At the r2SCAN level, Li₂MnN₂ (P3̄m1, no. 164) (-0.75% uniaxial strain along [1-100]) shows a unit-cell edge length a of 2.984 Å, a length of lattice vector c of 5.318 Å, a density ρ of 3.904 g cm⁻³, an avg. NN distance rNN of 1.936 Å, a distance from lithium to the closest atom in its first coordination shell of 1.913 Å and a longest Li bond length in the first coordination shell of 1.918 Å.

At the PBEsol level, cuprite Cu₂O shows a unit-cell edge length a of 4.249 Å, a density ρ of 6.196 g cm⁻³, an avg. NN distance rNN of 1.840 Å, a distance from copper to the closest atom in its first coordination shell of 1.840 Å and a longest Cu bond length in the first coordination shell of 1.840 Å. In experiments on it, a = 4.26 Å (cubic) and the density is 6 g/cm³ (cubic, 298 K).

According to PBEsol, PbSi₅ (C2/m, no. 12) (+1% biaxial strain in the (010) plane) has a unit-cell edge length a of 17.72 Å, a lattice constant b of 3.966 Å, a length of lattice vector c of 8.082 Å, a density ρ of 4.176 g cm⁻³, an avg. NN distance rNN of 2.401 Å and a distance from lead to the closest atom in its first coordination shell of 2.615 Å.

According to PBE, Na2TaNbO6 (R3) (+1.5% biaxial strain in the (0001) plane) has a unit-cell edge length a of 5.627 Å, a length of lattice vector c of 13.71 Å, a density ρ of 5.511 g cm⁻³, an avg. NN distance rNN of 2.040 Å, a distance from tantalum to the closest atom in its first coordination shell of 1.920 Å and a longest Ta bond length in the first coordination shell of 2.107 Å.

At the r2SCAN level, ordered Si₀.₅Sn₀.₅ (I4̄m2, no. 119) shows a unit-cell edge length a of 5.322 Å, a length of lattice vector c of 3.043 Å, a density ρ of 5.658 g cm⁻³, an avg. NN distance rNN of 2.767 Å and a minimum pair distance r_min around Sn sites of 2.767 Å.

At the PBE+D3(BJ) level, TaMoS₄ (P6̄m2, no. 187) (-3.6% biaxial strain in the (0001) plane) shows a unit-cell edge length a of 3.111 Å, a length of lattice vector c of 12.12 Å, a density ρ of 6.625 g cm⁻³, an avg. NN distance rNN of 2.409 Å, a distance from molybdenum to the closest atom in its first coordination shell of 2.390 Å and a longest Mo bond length in the first coordination shell of 2.390 Å.

At the PBEsol level, CuSbF₄ (Cmmm, no. 65) (at 6 GPa) shows a unit-cell edge length a of 6.745 Å, a length of lattice vector c of 3.694 Å, a density ρ of 5.306 g cm⁻³, an avg. NN distance rNN of 2.045 Å, a longest Cu bond length in the first coordination shell of 2.236 Å and a ΔV/V of -7.520 %.

At the PBE level, Fe₂GaO₄ (Imma, no. 74) (+2.4% biaxial strain in the (001) plane) shows a unit-cell edge length a of 5.973 Å, a lattice constant b of 6.175 Å, a length of lattice vector c of 8.278 Å, a density ρ of 5.339 g cm⁻³, an avg. NN distance rNN of 1.964 Å and a distance from oxygen to the closest atom in its first coordination shell of 1.918 Å.